[ωB97M-V//ωB97X-D3(BJ)] H-loss channel forming Ta(O)H⁻ in DEA to gaseous Ta(O)H₂ (remark: not checked against measurements): thermochemical threshold energy at 0 K = 1.96 eV
[ωB97X-D3(BJ)] gaseous pyrimidine⁺, doublet, rearranged, cation of: pyrimidine: shortest C-H distance = 1.082 Å, shortest C-C distance = 1.375 Å, shortest C-N distance = 1.261 Å
[LAK + Boltzmann transport with a constant mean free path] HfVSi [P4/nmm, tetragonal], r2SCAN-relaxed structure (remark: not checked against measurements): transverse orbital magnetoresistance Δρ/ρ (averaged over three axes, with field times mean free path at 100 T nm) = 1.0 %, transverse orbital magnetoresistance Δρ/ρ (averaged over three axes, with field times mean free path at 1000 T nm) = 26 %, longitudinal orbital magnetoresistance Δρ/ρ (averaged over three axes, with field times mean free path at 100 T nm) = 0.23 %, longitudinal orbital magnetoresistance Δρ/ρ (averaged over three axes, with field times mean free path at 1000 T nm) = 5.9 %
[r²SCAN] Os [P63/mmc], slip by 1/3[-12-10] on (10-10), under 2% tensile biaxial strain in the plane (remark: not checked against measurements; the true top may lie between two points): unstable stacking fault energy (also relaxed sideways) = 1575 mJ/m², fraction of the slip at the energy's maximum (also relaxed sideways) = 0.32
[harmonic transition-state theory on rev-vdW-DF2] SiCl₂I₂_ads → SiClI₂_ads + Cl_ads on silicon-terminated TaSi₂(101̄2) (remark: this method missed its lab check on barriers): log10 of the forward rate constant in s⁻¹ (200 °C) = 8.5, log10 of the forward rate constant in s⁻¹ (300 °C) = 9.2, log10 of the forward rate constant in s⁻¹ (400 °C) = 9.6, log10 of the backward rate constant in s⁻¹ (300 °C, per site at unit coverages) = -3.0, log10 of the reaction probability per collision from the gas (300 °C) = -3.1
[GGA-PBEsol] NdAlO₃ with the perovskite structure, Pnma, stress-free, axes a_pc ≤ b_pc ≤ c_pc (remark: not checked against measurements; functionals give different space groups): mean bond angle at the anions that join octahedra = 162.8 degrees, largest deviation of a cell angle from 90° = 0.5 degrees
[r²SCAN+rVV10] Hf₀.₅Zr₀.₅O₂:Ga (6.25 cat%) in the monoclinic P21/c phase with compensating V_O on 1.56% of sites, polar-phase (001) in-plane lattice, ε_∥ = +1%, this phase in its lowest-energy epitaxial orientation, single quasirandom Hf₁₅Zr₁₅Ga₂O₆₃ supercell (remark: not checked against measurements): energy relative to the polar Pca21 film = -32.7 meV per formula unit
[ωB97M-V without VV10//ωB97X-D3(BJ)] gaseous GeMe3(SiCl3), name: trimethyl(trichlorosilyl)germane: dipole moment = 2.82 D
[r²SCAN+rVV10] polar orthorhombic (Pca21) HfO2 with Mg on 3.12% of the cation sites and compensating vacancies on 1.56% of the O sites, (001) film at -2% biaxial strain, one quasi-random Hf31MgO63 cell (remark: not checked against measurements): lattice constant a = 5.118 Å, lattice constant b = 4.915 Å, lattice constant c = 5.121 Å
[HSE] β-Si3N4 [P63/m], Si on N's site next to interstitial H, in its lowest form at each charge (remark: the pair may not be bound; not checked against measurements): relaxation volume (charge -2, Fermi level at the valence band top) = 12.1 Å³, relaxation volume (charge -2, Fermi level at the conduction band bottom) = 7.7 Å³, slope of the formation energy with tensile biaxial strain in the (001) plane (charge -2, Fermi level at the valence band top) = -184 meV/%, slope of the formation energy with tensile strain under uniaxial stress along [100] (charge -2, Fermi level at the valence band top, minimum over orientations) = -219 meV/%, slope of the formation energy with tensile strain under uniaxial stress along [100] (charge -2, Fermi level at the valence band top, maximum over orientations) = 151 meV/%
[r²SCAN] N_O defect in amorphous InGaZnO₄ with a low mass density of 5.53 g cm⁻³, O position, pre-defect bond distances (Å): 2.07 (Zn), 2.09 (In), 2.15 (In), 2.17 (Zn) (remark: a learned potential made the glass; not checked against measurements, and a related check on crystals missed; a single hole may be bound too weakly; one site in one model): transition level below conduction band (+1/0) = 1.13 eV, transition level below conduction band (0/-1) = 0.16 eV, transition level above valence band (+1/0) = 0.11 eV, transition level above valence band (0/-1) = 1.08 eV
[PBEsol on r²SCAN geometries] Ru [P6₃/mmc, hexagonal], deformation-type intrinsic stacking fault (I2) on (0001), in-plane biaxial strain of +2% (positive = tensile) (remark: not checked against measurements): fault energy = 720 mJ/m²
[LC-ωPBE-D3(BJ)/SMD//B3LYP-D4] the aqueous cleavage of the Sb-O bond of Sb(OH)2-OSb(OH)2 (a cluster model of the native oxide of a III-V compound of Sb) by acid hydrolysis with H3O⁺, 3 further explicit waters, etchant at 1 mol/L, associative path (remark: this method missed its lab check; the change with temperature is unreliable; probably too high, as the hydronium must stay beside the bond): log10 of the Eyring rate per bond in s⁻¹ (80 °C, 1 mol/L of etchant) = 7.5, log10 of the Eyring rate per bond in s⁻¹ (160 °C, 1 mol/L of etchant) = 6.5
[ωB97M-V//ωB97X-D3(BJ)] gas-phase fragmentation of the loose ion–neutral complex SnH₂(PH₃)⁻ to H⁻ + SnH(PH₃) (remark: not checked against measurements): dissociation energy at 0 K = 2.62 eV
[ωB97M-V/C-PCM//B3LYP-D4] cleavage of the In–As bond by H₃PO₄ in water for the InCl₂(H₂O)-AsH₂ cluster model of InAs, explicit solvation by 3 further H2O, 1 mol dm⁻³ etchant, mechanism in which the metal first coordinates the new ligand (remark: this method missed its lab check; includes the metal's uptake of water; the metal may hold too few waters): Gibbs energy of the product complex relative to the separated reactants (25 °C) = 24.1 kJ/mol
[LDA on r²SCAN geometries] BN [F4̄3m, cubic], coherent twin boundary with (111) as the twin plane, rotational twin, 3% compressive strain normal to the plane, including the work against the corresponding constant stress (remark: not checked against measurements): fault energy = 151 mJ/m²